{"formula": "orthorhombic copper difluoride (CuF2)", "sg": "Cmce", "case": "in the AuF2 lattice", "xc": "r2SCAN+D3(BJ)", "mean distance to the nearest neighbour [Å]": 1.999, "mean distance from the Cu site to its 4 nearest neighbours [Å]": 1.999}
{"formula": "monoclinic Na2AgAsSeS3", "sg": "Cm", "xc": "r²SCAN", "energy of formation [eV per atom]": -0.61}
{"formula": "monoclinic C4H10Cl2N6O4Zn", "sg": "P21/c", "case": "pressure: 8 GPa", "xc": "r²SCAN", "longest distance from H to its first shell of neighbours [Å]": 1.022, "change in volume [%]": -19.41}
{"formula": "orthorhombic CrTiCl5", "sg": "Immm", "xc": "r2SCAN+rVV10", "remark": "doubtful: it includes the strain energy of another functional's geometry", "energy of formation [eV per atom]": -1.56}
{"formula": "orthorhombic RbLi2BrCl2", "sg": "Immm", "case": "+1.6% strain along the [010] axis, no transverse cell relaxation", "xc": "HSE06", "calculated smallest direct gap [eV]": 6.041}
{"formula": "tetragonal GaBAs2", "sg": "P-4m2", "xc": "PBEsol", "bulk modulus [GPa]": 97}
{"formula": "LiCrS2", "sg": "C2/m", "case": "at 1.5 GPa", "xc": "HSEsol", "net moment [μB per atom]": 0.00}
{"formula": "C6H6BrNO", "sg": "P21", "xc": "HISS+SOC", "calculated band gap [eV]": 5.14}
{"formula": "tetragonal CsHBr2", "sg": "I4/mcm", "xc": "r²SCAN", "mean electron mass [electron masses]": 0.38}
{"formula": "rhombohedral B5PAs3Sb", "sg": "R3m", "case": "+3% biaxial strain parallel to (10-10)", "xc": "WC", "remark": "doubtful: the gap is so narrow that the bands may be crossed or inverted", "calculated smallest direct gap [eV]": 1.260}
{"formula": "rhombohedral Li2SiTeO6", "sg": "R3", "xc": "MS2", "energy of formation [eV per atom]": -1.97}
{"formula": "hexagonal Zr2FeIn3", "sg": "P63/mmc", "xc": "LDA+SOC", "remark": "not the ground state", "density of states within about 0.4 eV of the Fermi level [states/eV per atom]": 1.125, "largest orbital moment on one atom, in size [μB]": 0.107}